{"compound": "W", "system": "thin (110)-oriented layer, about 11 Å thick, with titanium in place of the outermost tungsten", "method": "PBEsol", "E_vac − EF [eV]": 4.51}
{"compound": "SrSi2", "space_group": "I41/amd", "system": "(110) surface, 4.6 Å film", "method": "vdW-DF-cx", "remark": "doubtful", "E_vac − EF [eV]": 2.65}
{"compound": "ThCr2Si2-type YIr2Si2", "system": "(100) facet, thickness t = 8.0 Å", "method": "r2SCAN", "E_vac − EF [eV]": 4.44}
{"compound": "PdSeS", "space_group": "Pca21", "system": "(100) surface, 11.4 Å film", "method": "optB86b-vdW", "E_vac − EF [eV]": 5.25}
{"compound": "GeO2", "space_group": "I4_1/amd, no. 141", "system": "(001) facet, thickness t = 13.7 Å", "method": "PBEsol", "E_vac − EF [eV]": 6.67, "experiment": "GeO2 (rutile, P42/mnm): work function 5.5 eV"}
{"compound": "LiBC5", "system": "(010) film, about 12 Å thick ({10-10} on the underlying hexagonal axes), with Si for the outermost C", "method": "LDA", "E_vac − EF [eV]": 4.05}
{"compound": "NiZnSn8", "space_group": "C222, no. 21", "system": "(100) facet, thickness t = 6.5 Å", "method": "PBE", "E_vac − EF [eV]": 4.03}
{"compound": "ordered Hf0.5Ti0.5Si2", "space_group": "F222, no. 22", "system": "(110) facet, thickness t = 4.3 Å", "method": "PBE", "E_vac − EF [eV]": 3.61}
{"compound": "ordered Sc0.8Al0.2N", "space_group": "C2/m, no. 12", "system": "(100) facet, thickness t = 18.0 Å", "method": "PBEsol", "E_vac − EF [eV]": 3.24}
{"compound": "TiSSe", "system": "two-dimensional crystal", "method": "PBE", "remark": "doubtful", "E_vac − EF [eV]": 5.57}
{"compound": "B20 MnSi", "system": "(001) facet, thickness t = 6.7 Å", "method": "PBEsol", "E_vac − EF [eV]": 4.38}
{"compound": "SmCd", "space_group": "Pm-3m", "system": "(110) surface, 5.5 Å film", "method": "r2SCAN", "E_vac − EF [eV]": 3.06}